Calculated properties

[PBEsol (partly with r2SCAN force constants) + T-matrix and Boltzmann transport] 4H-silicon carbide, substitutional Rh on the C site, 4H polytype, quasi-cubic (k) C site, charge +1, no free-carrier scattering, averaged over directions (remark: the same calculation in r2SCAN missed its lab check on dopants that give free carriers; the defect's scattering is probably a little low; rough, as it's largely extrapolated to long waves; from a small supercell, whose images affect the defect strongly): lattice thermal conductivity at 300 K for a defect concentration of 1 × 10²¹ cm⁻³ = 39.3 W m-1 K-1